RPBE on r2SCAN geometries predicts that Pt-site vanadium in platinum dialuminide (Fm-3m) (rich limits set by the pure elements or spontaneous vacancies, ignoring other compounds) (remark: not checked against measurements) has a V impurity formation energy in the Pt-rich limit, referenced to bulk V of 4.32 eV and a V impurity formation energy in the Al-rich limit, referenced to bulk V of 1.68 eV.
r2SCAN+rVV10 on rescaled r2SCAN geometries predicts that H trapped at a vacancy of Nb in Nb4N3 (I4/mmm) (the lowest of the inequivalent Nb sites, H next to 5 Nb, including the vacancy's formation, H taken from H2 gas, removed Nb referred to the pure element) (remark: not checked against measurements) has an E_sol (no ZPE) of 1.14 eV and a solution energy including r2SCAN zero-point energy of 1.15 eV.